Calculated properties

PBE+D3(BJ) run on ZrGeS3Se (P3m1), point defect P_S (site 2 of 3), 16.7% P doping finished: near-Fermi-level density of states (DOS, window half-width ≈ 0.4 eV) = 0.276 states/eV per atom
LDA run on Ta3NbW2C6 (P-62m) finished: near-Fermi-level density of states (DOS, window half-width ≈ 0.4 eV) = 0.588 states/eV per atom, mixing enthalpy with respect to P-6m2 TaNbC2 and P-6m2 TaWC2 = 11.75 meV atom⁻¹
PBEsol run on W2S3O3 (Fmmm) finished: near-Fermi-level density of states (DOS, window half-width ≈ 0.4 eV) = 0.313 states/eV per atom
r2SCAN run on B2 NiAl (Pm-3m), Ga substituting for Al, 6.25% Ga finished: near-Fermi-level density of states (DOS, window half-width ≈ 0.4 eV) = 0.419 states/eV per atom
PBEsol run on Ga3NAs2 (P3m1), point defect Se_As (site 2 of 2), 1/8 substitution finished: near-Fermi-level density of states (DOS, window half-width ≈ 0.4 eV) = 0.102 states/eV per atom
r2SCAN run on CuAl7 (P2/m), point defect C_i (q = 0), calculated in a cell of 32 atoms finished: near-Fermi-level density of states (DOS, window half-width ≈ 0.4 eV) = 0.360 states/eV per atom
PBE+D3(BJ) run on TaNb3S4Se4 (P3m1), point defect In_Nb (site 2 of 3), 1/9 substitution (remark: doubtful) finished: near-Fermi-level density of states (DOS, window half-width ≈ 0.4 eV) = 0.675 states/eV per atom
PBE run on InGaSb2 (Cm) finished: near-Fermi-level density of states (DOS, window half-width ≈ 0.4 eV) = 0.412 states/eV per atom
PBE run on Sn3SiGe4 (P-43m) finished: near-Fermi-level density of states (DOS, window half-width ≈ 0.4 eV) = 0.070 states/eV per atom
PBE+D3(BJ) run on NbWSe4 (P-6m2), Bi substituting for W, 1 in 4 (remark: doubtful) finished: near-Fermi-level density of states (DOS, window half-width ≈ 0.4 eV) = 0.573 states/eV per atom
r2SCAN run on TiAl3C3 (P63/mmc), point defect As_C (3-fold site), 1/18 substitution finished: near-Fermi-level density of states (DOS, window half-width ≈ 0.4 eV) = 0.235 states/eV per atom
r2SCAN run on A15 Ti3Hg (Pm-3n), neutral Hg-on-Ti antisite, 32-atom cell finished: near-Fermi-level density of states (DOS, window half-width ≈ 0.4 eV) = 1.064 states/eV per atom